DFT results

| Crystal | Symmetry | Case | Method | Result |
|---|---|---|---|---|
| CaMg7O8 | P3m1 | - | PBEsol | energy of formation -2.66 eV/atom |
| ZrMnCoGe | F-43m | +1.5% biaxial strain in the (001) plane | SevenNet-0 (machine-learned potential) | volume 14.3 Å³/atom |
| CaPdCuGa | R3m | - | PBEsol | bulk modulus 61 GPa |
| Y2S2Te | P-3m1 | - | PBEsol | lowest optical phonon at the zone centre (negative if imaginary) 89.72 cm⁻¹; mean electronic relative permittivity 8.267; long-wavelength refractive index (mean over directions) 2.875 |